Relaxed structures from a DFT study of these cases:
- atomic C on the Al-terminated γ-TiAl(110) surface; indices of the four-atom cell, 1.5 C atoms/nm²
- subsurface interstitial C under the Al-terminated γ-TiAl(110) surface; indices of the four-atom cell, 1.5 C atoms/nm²
- inward diffusion of C at the Al-terminated γ-TiAl(110) surface; indices of the four-atom cell, 1.5 C atoms/nm²
- outward diffusion of C at the Al-terminated γ-TiAl(110) surface; indices of the four-atom cell, 1.5 C atoms/nm²
- the transition state for diffusion of C into the Al-terminated γ-TiAl(110) surface; indices of the four-atom cell, 1.5 C atoms/nm²

They can include metastable forms, forms that only their symmetry keeps from distorting, and reference structures, such as a clean host or a free molecule. Many lattices were held, and may come from another functional. Learned potentials proposed many of the starting structures, and made any amorphous part.

A slab (30 Al, 1 C and 24 Ti atoms), relaxed in rev-vdW-DF2 with the first 18 atoms held:
55
Lattice="8.5959 0 0 -2.7507 7.9604 0 0 0 24.7" pbc="T T F"
Al 4.298 0 5.5
Al -0.459 1.327 5.5
Al 3.381 2.654 5.5
Al -1.375 3.98 5.5
Al 2.464 5.307 5.5
Al -2.292 6.634 5.5
Ti 1.92 0.663 6.904
Ti 5.759 1.99 6.904
Ti 1.003 3.317 6.904
Ti 4.842 4.644 6.904
Ti 0.086 5.97 6.904
Ti 3.925 7.297 6.904
Al 4.298 0 8.307
Al -0.459 1.327 8.307
Al 3.381 2.654 8.307
Al -1.375 3.98 8.307
Al 2.464 5.307 8.307
Al -2.292 6.634 8.307
Ti 1.922 0.664 9.733
Ti 5.759 1.991 9.734
Ti 1.001 3.317 9.732
Ti 4.843 4.644 9.73
Ti 0.086 5.971 9.728
Ti 3.925 7.297 9.73
Al 4.297 0.002 11.121
Al -0.457 1.331 11.122
Al 3.378 2.652 11.122
Al -1.376 3.981 11.121
Al 2.462 5.308 11.118
Al -2.291 6.635 11.117
Ti 1.921 0.664 12.518
Ti 5.759 1.991 12.52
Ti 1.002 3.318 12.518
Ti 4.837 4.641 12.506
Ti 0.086 5.971 12.513
Ti 3.93 7.302 12.506
Al 4.319 -0.001 13.933
Al -0.459 1.338 13.932
Al 3.383 2.645 13.933
Al 7.201 3.983 13.933
Al 2.473 5.333 13.918
Al 6.296 6.61 13.919
Ti 1.929 0.578 15.406
Ti 5.76 1.992 15.412
Ti 0.994 3.405 15.406
Ti 4.785 4.614 15.364
Ti 0.086 5.972 15.365
Ti 3.984 7.331 15.364
C 1.462 1.992 16.701
Al 7.167 4.003 16.653
Al 2.495 5.373 16.652
Al 6.275 6.571 16.653
Al 1.603 7.941 16.652
Al -0.445 1.341 16.758
Al 3.369 2.644 16.756

A slab (30 Al, 1 C and 24 Ti atoms), relaxed in rev-vdW-DF2 with the first 18 atoms held:
55
Lattice="8.5959 0 0 -2.7507 7.9604 0 0 0 24.7" pbc="T T F"
Al 4.298 0 5.5
Al -0.459 1.327 5.5
Al 3.381 2.654 5.5
Al -1.375 3.98 5.5
Al 2.464 5.307 5.5
Al -2.292 6.634 5.5
Ti 1.92 0.663 6.904
Ti 5.759 1.99 6.904
Ti 1.003 3.317 6.904
Ti 4.842 4.644 6.904
Ti 0.086 5.97 6.904
Ti 3.925 7.297 6.904
Al 4.298 0 8.307
Al -0.459 1.327 8.307
Al 3.381 2.654 8.307
Al -1.375 3.98 8.307
Al 2.464 5.307 8.307
Al -2.292 6.634 8.307
Ti 1.924 0.665 9.735
Ti 5.759 1.99 9.741
Ti 0.999 3.315 9.734
Ti 4.846 4.643 9.71
Ti 0.086 5.97 9.734
Ti 3.922 7.298 9.71
Al 4.292 0 11.127
Al -0.456 1.335 11.122
Al 3.379 2.645 11.121
Al -1.369 3.979 11.127
Al 2.462 5.309 11.107
Al -2.29 6.631 11.107
Ti 1.888 0.65 12.519
Ti 5.759 1.989 12.538
Ti 1.035 3.329 12.519
Ti 4.845 4.61 12.496
Ti 0.086 5.97 12.521
Ti 3.923 7.33 12.497
Al 4.296 0.012 13.957
Al 8.127 1.342 13.957
Al 3.392 2.635 13.957
Al 7.224 3.966 13.957
Al 2.442 5.303 13.956
C 4.384 5.969 14.003
Al -2.269 6.636 13.956
Ti 1.892 0.652 15.336
Ti 1.031 3.325 15.336
Ti 0.087 5.969 15.337
Ti 5.76 1.988 15.428
Ti 4.838 4.621 15.507
Ti 3.931 7.316 15.508
Al -0.404 1.363 16.695
Al 3.33 2.613 16.694
Al -1.315 3.99 16.686
Al 2.4 5.288 16.737
Al -2.227 6.648 16.737
Al 1.488 7.947 16.686

A slab (30 Al, 1 C and 24 Ti atoms), relaxed in rev-vdW-DF2 with the first 18 atoms held:
55
Lattice="8.5959 0 0 -2.7507 7.9604 0 0 0 24.7" pbc="T T F"
Al 4.298 0 5.5
Al -0.459 1.327 5.5
Al 3.381 2.654 5.5
Al -1.375 3.98 5.5
Al 2.464 5.307 5.5
Al -2.292 6.634 5.5
Ti 1.92 0.663 6.904
Ti 5.759 1.99 6.904
Ti 1.003 3.317 6.904
Ti 4.842 4.644 6.904
Ti 0.086 5.97 6.904
Ti 3.925 7.297 6.904
Al 4.298 0 8.307
Al -0.459 1.327 8.307
Al 3.381 2.654 8.307
Al -1.375 3.98 8.307
Al 2.464 5.307 8.307
Al -2.292 6.634 8.307
Ti 1.927 0.668 9.72
Ti 4.847 4.64 9.728
Ti 0.074 5.954 9.709
Ti 3.934 7.291 9.698
Ti 5.765 1.988 9.764
Ti 0.995 3.307 9.762
Al 4.296 0.002 11.079
Al -0.47 1.359 11.13
Al 7.203 3.951 11.149
Al 2.468 5.308 11.117
Al -2.296 6.644 11.09
Al 3.412 2.654 11.166
Ti 0.016 5.946 12.445
Ti 3.97 7.31 12.419
Ti 1.875 0.705 12.485
Ti 1.032 3.35 12.546
Ti 4.867 4.655 12.528
Ti 5.727 1.911 12.736
Al 1.375 7.824 13.721
Al -0.461 1.485 13.931
Al 2.461 5.385 13.89
Al -2.333 6.755 13.905
Al -1.383 4.114 13.975
Al 3.47 2.694 14.096
C 5.122 1.22 14.681
Ti 3.794 7.622 15.192
Ti 1.713 0.837 15.334
Ti 0.011 6.205 15.309
Ti 1.001 3.521 15.383
Ti 4.782 4.916 15.416
Ti 5.911 2.549 15.805
Al 4.185 0.385 16.47
Al 2.407 5.651 16.609
Al -2.383 6.899 16.67
Al -0.414 1.547 16.784
Al 3.307 2.914 16.764
Al -1.206 4.433 16.867

A slab (30 Al, 1 C and 24 Ti atoms), relaxed in rev-vdW-DF2 with the first 18 atoms held:
55
Lattice="8.5959 0 0 -2.7507 7.9604 0 0 0 24.7" pbc="T T F"
Al 4.298 0 5.5
Al -0.459 1.327 5.5
Al 3.381 2.654 5.5
Al -1.375 3.98 5.5
Al 2.464 5.307 5.5
Al -2.292 6.634 5.5
Ti 1.92 0.663 6.904
Ti 5.759 1.99 6.904
Ti 1.003 3.317 6.904
Ti 4.842 4.644 6.904
Ti 0.086 5.97 6.904
Ti 3.925 7.297 6.904
Al 4.298 0 8.307
Al -0.459 1.327 8.307
Al 3.381 2.654 8.307
Al -1.375 3.98 8.307
Al 2.464 5.307 8.307
Al -2.292 6.634 8.307
Ti 1.92 0.663 9.721
Ti 5.759 1.989 9.721
Ti 1.009 3.32 9.731
Ti 4.837 4.643 9.733
Ti 0.091 5.97 9.732
Ti 3.921 7.293 9.733
Al 4.297 0.003 11.118
Al -0.458 1.325 11.107
Al 3.382 2.647 11.118
Al -1.376 3.982 11.11
Al 2.464 5.306 11.135
Al -2.291 6.63 11.11
Ti 1.893 0.648 12.474
Ti 5.785 1.998 12.473
Ti 0.985 3.31 12.518
Ti 4.851 4.645 12.515
Ti 0.078 5.962 12.513
Ti 3.947 7.298 12.52
Al -0.455 1.323 13.922
Al 3.37 2.675 13.919
Al 7.205 3.974 13.917
Al 2.465 5.303 13.949
Al -2.274 6.631 13.918
Al 1.56 7.931 13.92
Ti 1.901 0.654 15.357
C 3.842 1.32 15.448
Ti 5.781 1.984 15.357
Ti 0.913 3.325 15.372
Ti 4.896 4.706 15.361
Ti 0.038 5.893 15.359
Ti 4.017 7.271 15.373
Al 2.467 5.299 16.612
Al -0.455 1.319 16.694
Al 3.339 2.771 16.743
Al 7.197 3.97 16.698
Al -2.265 6.626 16.698
Al 1.584 7.821 16.738

A slab (30 Al, 1 C and 24 Ti atoms), relaxed in rev-vdW-DF2 with the first 18 atoms held:
55
Lattice="8.5959 0 0 -2.7507 7.9604 0 0 0 24.7" pbc="T T F"
Al 4.298 0 5.5
Al -0.459 1.327 5.5
Al 3.381 2.654 5.5
Al -1.375 3.98 5.5
Al 2.464 5.307 5.5
Al -2.292 6.634 5.5
Ti 1.92 0.663 6.904
Ti 5.759 1.99 6.904
Ti 1.003 3.317 6.904
Ti 4.842 4.644 6.904
Ti 0.086 5.97 6.904
Ti 3.925 7.297 6.904
Al 4.298 0 8.307
Al -0.459 1.327 8.307
Al 3.381 2.654 8.307
Al -1.375 3.98 8.307
Al 2.464 5.307 8.307
Al -2.292 6.634 8.307
Ti 1.912 0.705 9.697
Ti 0.093 5.925 9.696
Ti 5.732 1.978 9.75
Ti 1.001 3.315 9.752
Ti 4.873 4.655 9.751
Ti 3.927 7.296 9.755
Al 3.381 2.674 11.15
Al 2.478 5.294 11.15
Al 4.325 0.003 11.155
Al 8.126 1.335 11.15
Al 7.223 3.958 11.15
Al 6.28 6.629 11.155
C -0.37 7.295 11.163
Ti 5.731 1.976 12.546
Ti 1.003 3.313 12.545
Ti 4.876 4.654 12.546
Ti 3.927 7.294 12.549
Ti 1.915 0.702 12.631
Ti 0.091 5.925 12.632
Al 8.125 1.322 13.984
Al 3.392 2.66 13.989
Al 7.214 3.967 13.99
Al 2.479 5.304 13.983
Al 6.297 6.63 14.012
Al 1.558 7.958 14.012
Ti 5.772 1.99 15.4
Ti 1.004 3.312 15.406
Ti 4.837 4.636 15.401
Ti 3.927 7.292 15.407
Ti 1.918 0.657 15.459
Ti 0.093 5.97 15.459
Al 4.321 0.009 16.739
Al 8.129 1.325 16.728
Al 3.391 2.655 16.725
Al 7.215 3.971 16.727
Al 2.478 5.301 16.727
Al 6.285 6.619 16.74

A slab (30 Al, 1 C and 24 Ti atoms), relaxed in rev-vdW-DF2 with the first 18 atoms held:
55
Lattice="8.5959 0 0 -2.7507 7.9604 0 0 0 24.7" pbc="T T F"
Al 4.298 0 5.5
Al -0.459 1.327 5.5
Al 3.381 2.654 5.5
Al -1.375 3.98 5.5
Al 2.464 5.307 5.5
Al -2.292 6.634 5.5
Ti 1.92 0.663 6.904
Ti 5.759 1.99 6.904
Ti 1.003 3.317 6.904
Ti 4.842 4.644 6.904
Ti 0.086 5.97 6.904
Ti 3.925 7.297 6.904
Al 4.298 0 8.307
Al -0.459 1.327 8.307
Al 3.381 2.654 8.307
Al -1.375 3.98 8.307
Al 2.464 5.307 8.307
Al -2.292 6.634 8.307
Ti 5.767 2.045 9.71
Ti 0.997 3.31 9.739
Ti 0.062 5.942 9.677
Ti 3.985 7.297 9.681
Ti 4.801 4.641 9.753
Ti 1.985 0.61 9.921
Al 1.819 7.935 10.916
Al 8.047 1.456 11.093
Al 7.146 4.13 11.121
Al 2.418 5.373 11.11
Al 6.202 6.712 11.148
Al 3.268 2.635 11.283
C 3.015 0.5 11.867
Ti 0.002 6.367 12.39
Ti 5.755 2.23 12.529
Ti 4.683 4.776 12.543
Ti 3.896 7.493 12.543
Ti 0.817 3.614 12.563
Ti 1.443 0.999 12.815
Al 4.047 0.354 13.854
Al 2.276 5.599 13.933
Al 3.159 2.944 14.021
Al 7.056 4.285 13.955
Al 6.131 6.85 14.009
Al 7.877 1.64 14.112
Ti 5.517 2.3 15.361
Ti 0.788 3.609 15.448
Ti 4.659 4.965 15.383
Ti -0.093 6.285 15.357
Ti 3.692 7.59 15.37
Ti 1.717 0.99 15.555
Al 4.118 0.299 16.7
Al 3.2 2.999 16.745
Al 7.004 4.287 16.699
Al 2.269 5.618 16.684
Al 6.075 6.915 16.733
Al 7.869 1.627 16.784

A slab (30 Al, 1 C and 24 Ti atoms), relaxed in rev-vdW-DF2 with the first 18 atoms held:
55
Lattice="8.5959 0 0 -2.7507 7.9604 0 0 0 24.7" pbc="T T F"
Al 4.298 0 5.5
Al -0.459 1.327 5.5
Al 3.381 2.654 5.5
Al -1.375 3.98 5.5
Al 2.464 5.307 5.5
Al -2.292 6.634 5.5
Ti 1.92 0.663 6.904
Ti 5.759 1.99 6.904
Ti 1.003 3.317 6.904
Ti 4.842 4.644 6.904
Ti 0.086 5.97 6.904
Ti 3.925 7.297 6.904
Al 4.298 0 8.307
Al -0.459 1.327 8.307
Al 3.381 2.654 8.307
Al -1.375 3.98 8.307
Al 2.464 5.307 8.307
Al -2.292 6.634 8.307
Ti 1.888 0.649 9.697
Ti 5.791 2.004 9.697
Ti 0.989 3.318 9.739
Ti 4.847 4.649 9.731
Ti 0.081 5.965 9.731
Ti 3.94 7.296 9.739
Al -0.458 1.327 11.125
Al 3.369 2.687 11.085
Al 7.213 3.979 11.12
Al 2.464 5.307 11.15
Al -2.284 6.635 11.119
Al 1.56 7.927 11.085
Ti 1.917 0.667 12.533
Ti 5.762 1.986 12.533
Ti 0.969 3.338 12.525
Ti 4.874 4.694 12.526
Ti 0.054 5.919 12.526
Ti 3.96 7.276 12.525
C 3.84 1.326 12.565
Al 2.464 5.307 13.925
Al -0.458 1.326 13.96
Al 3.363 2.7 14.007
Al 7.213 3.981 13.964
Al -2.284 6.632 13.964
Al 1.565 7.914 14.007
Ti 1.868 0.639 15.435
Ti 5.811 2.012 15.435
Ti 0.989 3.314 15.376
Ti 4.852 4.644 15.392
Ti 0.077 5.968 15.392
Ti 3.94 7.299 15.376
Al 4.294 0.02 16.697
Al -0.458 1.326 16.717
Al 3.385 2.631 16.697
Al -1.37 3.993 16.711
Al 2.464 5.306 16.669
Al 6.299 6.621 16.71
